Q: What does HSE06 give for the (110) surface of La3BiO7 [Cmcm] (ending in half a plane of La2Bi2 over 3 O, from the bulk band edges)?
A: The electron affinity χ is 2.5 eV.

Q: What does r2SCAN+U give for the (110) facet of orthorhombic cobalt orthovanadate [#36] (terminated by O over half a layer of O and CoVO, from the bulk band edges)?
A: The electron affinity χ is 5.1 eV.

Q: What does HSE06 give for the (001) facet of orthorhombic bismuth copper oxide (BiCuO₃) [#62] (terminated by Bi (out of Bi₂Cu₂) over 2 O, O, BiCu₂ (out of Bi₂Cu₂) and O, from the bulk band edges)?
A: The electron affinity χ is 2.6 eV.

Task: estimate the HSE06 result for the (110) surface of Ba5SiO4Br6 [C2/c] (ending in half a plane of Br over Br and Ba, from the bulk band edges).
Answer: electron affinity χ 0.9 eV

Task: estimate the HSE06 result for the (100) facet of tetragonal cobalt(II) fluoride [#136] (terminated by F over Co, from the bulk band edges).
Answer: electron affinity χ 3.2 eV

Q: What does HSE06 give for the (101) facet of tetragonal ordered In₀.₅Ga₀.₅Sb [#122] (terminated by half a layer of Sb over Ga, from the bulk band edges)?
A: The electron affinity χ is 4.1 eV.

Task: estimate the HSE06 result for the (010) facet of orthorhombic potassium sodium indium antimonide (K₂NaInSb₂) [#64] (terminated by K over Sb, from the bulk band edges).
Answer: electron affinity χ 1.4 eV

Task: estimate the HSE06 result for the (011̄2) facet of rhombohedral barium platinum oxide (Ba₄PtO₆) [#167] (terminated by half a layer of Ba over O, from the bulk band edges) (remark: The ionisation energy lies outside the usual range, so it may be wrong).
Answer: electron affinity χ -1.7 eV

Q: What does HSE06 give for the (01-15) surface of Ca4GeSi [R-3m] (ending in Ca over Si, from the bulk band edges)?
A: The electron affinity χ is 2.7 eV.

Q: What does HSE06 give for the (100) facet of sulvanite copper niobium selenide [#215] (terminated by half a layer of Cu over 2 Se, from the bulk band edges)?
A: The electron affinity χ is 2.9 eV.

Task: estimate the r2SCAN+U result for the (110) facet of A-site-ordered perovskite YMn₃Al₄O₁₂ (terminated by 2 O over O, from the bulk band edges).
Answer: electron affinity χ 4.5 eV

Q: What does r2SCAN+rVV10 give for the (010) facet of orthorhombic ordered GeTe₀.₂₅Se₀.₇₅ [#31] (terminated by Ge over GeTeSe, from the bulk band edges)?
A: The electron affinity χ is 3.8 eV.